Calculated properties

Ga4Te3Se [P3m1] by rVV10 (remark: without LO-TO splitting) -> highest phonon wavenumber at q = 0 (without LO–TO splitting) 270 1/cm
In3Ga4P6As [R3m], +1.5% biaxial strain in the (0001) plane by GFN1-xTB (tight binding) -> elastic strain energy 4.309 meV per atom, mean in-plane stress σ∥ (positive = tensile) 1.904 GPa
Ti2MoAl2 [C2/m] by AM05 -> volume 15.6 Å^3/atom
orthorhombic PtSi by r2SCAN+SOC -> average DOS within approximately ±0.2 eV of the Fermi level 0.232 states/eV per atom